First-principles data

Compound  Space group  Theory  Remark  Bulk elastic modulus [GPa]
MgCo2O3  Immm, #71  PET-OMat-S (machine-learned potential)  not the ground state  154
Ca4ZnO5  I4, #79  rigid-ion Morse (force field)  -  119
NaNbRhIn  F-43m, #216  HSE06 hybrid DFT  -  135
LaRhNiSnSb  P4/nmm, #129  SevenNet-l3i5 (machine-learned potential)  -  108
ordered Mg0.25Zn0.75Se0.25Te0.75  Pmm2, #25  DFT (PBEsol)  -  49
Ti3RhCo5Ir3  P2/m, #10  r2SCAN meta-GGA  -  264
Z phase (TaCrN)  -  r2SCAN meta-GGA  -  320
Au3Te6Br2Cl  P1  r2SCAN+D3(BJ)  -  36
Cs2PdSe2  Pbam  HSE06 hybrid DFT  -  26
RuCoAl  Cmcm  PET-OMat-S (machine-learned potential)  -  182
Ga5AlP5Sb  Pmm2, #25  GFN1-xTB (tight binding)  -  69
Zr2ZnN  Cmcm, #63  DFT (PBEsol)  -  153